FeB-type titanium monosilicide
functional: r²SCAN + spin-orbit coupling
remark: not checked against measurements
G/A (ballistic) across (111): 0.241 ×10¹⁵ S/m²
average Sharvin conductance per unit area over all plane orientations: 0.238 ×10¹⁵ S/m²

hexagonal YZnGe in P63/mmc, no. 194, cell and coordinates from the r²SCAN meta-GGA
functional: r2SCAN
G/A (ballistic) across (0001): 0.133 ×10¹⁵ S/m²
G/A (ballistic) across (10-10): 0.205 ×10¹⁵ S/m²
G/A (ballistic) across (11-20): 0.204 ×10¹⁵ S/m²
G/A (ballistic) across (10-11): 0.204 ×10¹⁵ S/m²

Hf2Ni in I4/mcm, r2SCAN structure
functional: PBEsol
G/A (ballistic) across (001): 0.367 ×10¹⁵ S/m²
G/A (ballistic) across (100): 0.327 ×10¹⁵ S/m²
G/A (ballistic) across (110): 0.313 ×10¹⁵ S/m²
G/A (ballistic) across (101): 0.357 ×10¹⁵ S/m²
G/A (ballistic) across (111): 0.346 ×10¹⁵ S/m²

hexagonal LuPdIn in P-62m, no. 189
functional: r2SCAN
remark: not checked against measurements
G/A (ballistic) across (0001): 0.634 ×10¹⁵ S/m²
G/A (ballistic) across (10-10): 0.350 ×10¹⁵ S/m²
G/A (ballistic) across (11-20): 0.360 ×10¹⁵ S/m²
G/A (ballistic) across (10-11): 0.619 ×10¹⁵ S/m²
average Sharvin conductance per unit area over all plane orientations: 0.495 ×10¹⁵ S/m²

rhombohedral Zr2Be17 in R-3m, no. 166, cell and coordinates from the r²SCAN meta-GGA
functional: r²SCAN + spin-orbit coupling
G/A (ballistic) across (0001): 0.415 ×10¹⁵ S/m²
G/A (ballistic) across (10-10): 0.407 ×10¹⁵ S/m²
G/A (ballistic) across (11-20): 0.397 ×10¹⁵ S/m²
G/A (ballistic) across (10-11): 0.408 ×10¹⁵ S/m²

A15 Ta3Sb, cell and coordinates from the r²SCAN meta-GGA
functional: r2SCAN
G/A (ballistic) across (001): 0.235 ×10¹⁵ S/m²
G/A (ballistic) across (110): 0.245 ×10¹⁵ S/m²
G/A (ballistic) across (111): 0.253 ×10¹⁵ S/m²

C14 YOs2, cell and coordinates from the r²SCAN meta-GGA
functional: HSE06
G/A (ballistic) across (0001): 0.674 ×10¹⁵ S/m²
G/A (ballistic) across (10-10): 0.531 ×10¹⁵ S/m²
G/A (ballistic) across (11-20): 0.541 ×10¹⁵ S/m²
G/A (ballistic) across (10-11): 0.611 ×10¹⁵ S/m²

tetragonal Zr2Ni2Sn in P42/mnm, no. 136, cell and coordinates from the r²SCAN meta-GGA
functional: r2SCAN
G/A (ballistic) across (001): 0.367 ×10¹⁵ S/m²
G/A (ballistic) across (100): 0.261 ×10¹⁵ S/m²
G/A (ballistic) across (110): 0.250 ×10¹⁵ S/m²
G/A (ballistic) across (101): 0.326 ×10¹⁵ S/m²
G/A (ballistic) across (111): 0.309 ×10¹⁵ S/m²

Nb2CAs MAX phase, cell and coordinates from the r²SCAN meta-GGA
functional: r²SCAN + spin-orbit coupling
G/A (ballistic) across (0001): 0.626 ×10¹⁵ S/m²
G/A (ballistic) across (10-10): 0.551 ×10¹⁵ S/m²
G/A (ballistic) across (11-20): 0.553 ×10¹⁵ S/m²
G/A (ballistic) across (10-11): 0.561 ×10¹⁵ S/m²

vulcanite CuTe in Pmmn, r2SCAN structure, axes a < b < c
functional: PBEsol
remark: without dispersion, so weakly bound layers or chains may lie too far apart; the lattice has imaginary phonons at 295 K in one or more functionals
G/A (ballistic) across (111): 0.605 ×10¹⁵ S/m²

YGaI in P-3m1, r2SCAN structure
functional: r2SCAN
remark: without dispersion, so weakly bound layers or chains may lie too far apart
G/A (ballistic) across (0001): 0.0294 ×10¹⁵ S/m²
G/A (ballistic) across (10-10): 0.0803 ×10¹⁵ S/m²
G/A (ballistic) across (11-20): 0.0800 ×10¹⁵ S/m²
G/A (ballistic) across (10-11): 0.0786 ×10¹⁵ S/m²

ZrReSi in P-62m, r2SCAN structure
functional: HSE06
G/A (ballistic) across (0001): 0.276 ×10¹⁵ S/m²
G/A (ballistic) across (10-10): 0.134 ×10¹⁵ S/m²
G/A (ballistic) across (11-20): 0.140 ×10¹⁵ S/m²
G/A (ballistic) across (10-11): 0.260 ×10¹⁵ S/m²

Y3Ge4 in Cmcm, r2SCAN structure, axes a < b < c
functional: LAK
G/A (ballistic) across (111): 0.283 ×10¹⁵ S/m²

orthorhombic W3NiB3 in Cmcm, no. 63, relaxed using the r2SCAN functional, a the shortest axis and c the longest
functional: r2SCAN
G/A (ballistic) across (111): 0.493 ×10¹⁵ S/m²

hexagonal Zr5Sn4 in P63/mcm, no. 193, cell and coordinates from the r²SCAN meta-GGA
functional: HSE06
G/A (ballistic) across (0001): 0.405 ×10¹⁵ S/m²
G/A (ballistic) across (10-10): 0.258 ×10¹⁵ S/m²
G/A (ballistic) across (11-20): 0.261 ×10¹⁵ S/m²
G/A (ballistic) across (10-11): 0.374 ×10¹⁵ S/m²

orthorhombic Ba3Ge5 in Cmcm, no. 63, r2SCAN-relaxed structure, b < a < c
functional: HSE06
G/A (ballistic) across (111): 0.209 ×10¹⁵ S/m²

hexagonal LiB (lithium monoboride) in P63/mmc, no. 194, cell and coordinates from the r²SCAN meta-GGA
functional: HSE06
remark: the lattice has imaginary phonons at 295 K in one or more functionals
G/A (ballistic) across (0001): 0.725 ×10¹⁵ S/m²
G/A (ballistic) across (10-10): 0.202 ×10¹⁵ S/m²
G/A (ballistic) across (11-20): 0.205 ×10¹⁵ S/m²
G/A (ballistic) across (10-11): 0.549 ×10¹⁵ S/m²

orthorhombic Lu3Cu4Si4 in Immm, no. 71, relaxed using the r2SCAN functional, a the shortest axis and c the longest
functional: HSE06
G/A (ballistic) across (111): 0.309 ×10¹⁵ S/m²

cubic LiRhAl2 in Fm-3m, no. 225, cell and coordinates from the r²SCAN meta-GGA
functional: LAK
G/A (ballistic) across (001): 0.897 ×10¹⁵ S/m²
G/A (ballistic) across (110): 0.885 ×10¹⁵ S/m²
G/A (ballistic) across (111): 0.899 ×10¹⁵ S/m²

ZrNi2Al5 in I4/mmm
functional: LAK
remark: not checked against measurements
G/A (ballistic) across (001): 0.289 ×10¹⁵ S/m²
G/A (ballistic) across (100): 0.513 ×10¹⁵ S/m²
G/A (ballistic) across (110): 0.516 ×10¹⁵ S/m²
G/A (ballistic) across (101): 0.499 ×10¹⁵ S/m²
G/A (ballistic) across (111): 0.509 ×10¹⁵ S/m²
average Sharvin conductance per unit area over all plane orientations: 0.444 ×10¹⁵ S/m²

orthorhombic Mg2Cu in Fddd, no. 70, a < b < c axis setting
functional: PBEsol
remark: not checked against measurements
G/A (ballistic) across (111): 0.595 ×10¹⁵ S/m²
average Sharvin conductance per unit area over all plane orientations: 0.568 ×10¹⁵ S/m²

ε-Cu3Sn in Pmmn, no. 59, in the setting with a < b
functional: RPBE
remark: not checked against measurements
G/A (ballistic) across (001): 0.685 ×10¹⁵ S/m²
G/A (ballistic) across (100): 0.710 ×10¹⁵ S/m²
G/A (ballistic) across (010): 0.741 ×10¹⁵ S/m²
G/A (ballistic) across (110): 0.739 ×10¹⁵ S/m²
G/A (ballistic) across (101): 0.735 ×10¹⁵ S/m²
G/A (ballistic) across (011): 0.705 ×10¹⁵ S/m²

ScRu2 in P63/mmc, r2SCAN structure
functional: r2SCAN
G/A (ballistic) across (0001): 0.927 ×10¹⁵ S/m²
G/A (ballistic) across (10-10): 0.580 ×10¹⁵ S/m²
G/A (ballistic) across (11-20): 0.601 ×10¹⁵ S/m²
G/A (ballistic) across (10-11): 0.709 ×10¹⁵ S/m²

NaBa2O in Cmme, r2SCAN structure, axes a < c < b
functional: r2SCAN
remark: without dispersion, so weakly bound layers or chains may lie too far apart
G/A (ballistic) across (111): 0.189 ×10¹⁵ S/m²

orthorhombic LuNiSn in Pnma, no. 62, r2SCAN-relaxed structure, b < a < c
functional: HSE06
G/A (ballistic) across (111): 0.475 ×10¹⁵ S/m²

orthorhombic YRhB4 in Pbam, no. 55, at the r2SCAN equilibrium geometry, lattice constants ordered c < a < b
functional: r2SCAN
G/A (ballistic) across (111): 0.261 ×10¹⁵ S/m²

tetragonal HfSb2 (hafnium diantimonide) in P4/nmm, no. 129, cell and coordinates from the r²SCAN meta-GGA
functional: HSE06
G/A (ballistic) across (001): 0.192 ×10¹⁵ S/m²
G/A (ballistic) across (100): 0.485 ×10¹⁵ S/m²
G/A (ballistic) across (110): 0.436 ×10¹⁵ S/m²
G/A (ballistic) across (101): 0.446 ×10¹⁵ S/m²
G/A (ballistic) across (111): 0.422 ×10¹⁵ S/m²

hcp Zn in P63/mmc
functional: RPBE
remark: not checked against measurements
G/A (ballistic) across (0001): 0.772 ×10¹⁵ S/m²
G/A (ballistic) across (10-10): 0.722 ×10¹⁵ S/m²
G/A (ballistic) across (11-20): 0.776 ×10¹⁵ S/m²
G/A (ballistic) across (10-11): 0.765 ×10¹⁵ S/m²
average Sharvin conductance per unit area over all plane orientations: 0.780 ×10¹⁵ S/m²

tetragonal YRh4B4 in P42/nmc, no. 137, cell and coordinates from the r²SCAN meta-GGA
functional: r2SCAN
G/A (ballistic) across (001): 0.435 ×10¹⁵ S/m²
G/A (ballistic) across (100): 0.577 ×10¹⁵ S/m²
G/A (ballistic) across (110): 0.547 ×10¹⁵ S/m²
G/A (ballistic) across (101): 0.572 ×10¹⁵ S/m²
G/A (ballistic) across (111): 0.562 ×10¹⁵ S/m²

La3Ir2 in R-3, r2SCAN structure
functional: r2SCAN
remark: the structure isn't fully relaxed
G/A (ballistic) across (0001): 0.237 ×10¹⁵ S/m²
G/A (ballistic) across (10-10): 0.268 ×10¹⁵ S/m²
G/A (ballistic) across (11-20): 0.266 ×10¹⁵ S/m²
G/A (ballistic) across (10-11): 0.264 ×10¹⁵ S/m²

hexagonal WRh3 in P63/mmc, no. 194
functional: HSE06
remark: not checked against measurements; this method has a lower state, which isn't used
G/A (ballistic) across (0001): 0.757 ×10¹⁵ S/m²
G/A (ballistic) across (10-10): 0.580 ×10¹⁵ S/m²
G/A (ballistic) across (11-20): 0.571 ×10¹⁵ S/m²
G/A (ballistic) across (10-11): 0.742 ×10¹⁵ S/m²
average Sharvin conductance per unit area over all plane orientations: 0.684 ×10¹⁵ S/m²

orthorhombic CaGe in Cmcm, no. 63, at the r2SCAN equilibrium geometry, lattice constants ordered c < a < b
functional: r2SCAN
G/A (ballistic) across (111): 0.284 ×10¹⁵ S/m²